First-principles data

According to DFT-LDA, AuPSr (I-4m2) has an electronic density of states near the Fermi level (within about 0.2 eV) of 0.208 states/eV per atom.
At the DFT (PBEsol) level, a (010) thin film of BiS2Sc (thickness ≈ 7 Å, indexed as {11-20} in the underlying hexagonal cell, Lu substituted for the outermost Sc) (remark: doubtful) shows a vacuum work function of 3.75 eV.
According to r²SCAN+D3(BJ)-ATM, the neutral point defect Pd_Sc in Al3Pd2Sc3Si (P31m) (54-atom simulation cell) has an electronic density of states near the Fermi level (within about 0.4 eV) of 0.412 states/eV per atom.
At the DFT (PBEsol) level, the (0001) surface of Rh2Pd (P-3m1) (19.8 Å film) shows an electronic density of states near the Fermi level (within about 0.2 eV) of 1.768 states/eV per atom.